Computed values

rev-vdW-DF2 predicts that Ni(CH3C(O)CHC(CH2)O)(acac) adsorbed on Ni/Si-terminated NiSi(010) (axes b < a < c) (acac: acetylacetonate) has a d(Ni_ads–Si_surf), shortest of 2.21 Å, a shortest adsorbate-surface Ni-Ni bond length of 2.56 Å, a d(C_ads–Si_surf), shortest of 1.98 Å, a d(O_ads–Si_surf), shortest of 1.75 Å, a d(O_ads–Ni_surf), shortest of 2.13 Å and a maximum C–C bond distance in the adsorbate of 1.51 Å. rev-vdW-DF2 gives Ni(Me-amd) adsorbed on Si-terminated NiSi2(111) precovered with 5.2 Cl per nm² (1.15 nm² cell, Me-amd: N,N'-dimethylacetamidinate) a d(Ni_ads–Si_surf), shortest of 2.21 Å, a shortest adsorbate-surface Ni-Ni bond length of 2.58 Å, a d(N_ads–Si_surf), shortest of 1.81 Å, a d(Ni–N) in the adsorbate of 1.92 Å, a r<sub>max</sub>(C–N), adsorbate-internal bonds of 1.47 Å and an intramolecular C–C bond length of the adsorbed species of 1.50 Å. rev-vdW-DF2 predicts that Ni(CH<sub>2</sub>CHCH<sub>2</sub>)<sub>2</sub> adsorbate on delta-Ni<sub>2</sub>Si(100) indexed with b < a < c, Ni termination, precovered with Si at 13.4 nm⁻² (1.05 nm² cell) (remark: the surface itself rearranges) has a d(Ni_ads–Si_surf), shortest of 2.29 Å, a d(C_ads–Si_surf), shortest of 1.90 Å, a r<sub>max</sub>(Ni–C), adsorbate-internal bonds of 2.22 Å and a maximum C–C bond distance in the adsorbate of 1.51 Å.